[QSGW with the vertex] ordered Ge₀.₂₅Si₀.₇₅ in I-42d, tetragonal: QP energy gap at the vertex-corrected QSGW level = 1.28 eV, Eg^dir (QSGW + vertex) = 1.37 eV
[QSGW with the vertex] Sr₄GeTe₂ in I-42d, tetragonal: QP energy gap at the vertex-corrected QSGW level = 1.84 eV, Eg^dir (QSGW + vertex) = 1.84 eV
[QSGW with the vertex] Ca3BN3 in P4/mmm: QP energy gap at the vertex-corrected QSGW level = 2.12 eV, Eg^dir (QSGW + vertex) = 2.13 eV
[QSGW with the vertex] Na₂TlVO₄ in I-42m, tetragonal: QP energy gap at the vertex-corrected QSGW level = 5.58 eV, Eg^dir (QSGW + vertex) = 5.58 eV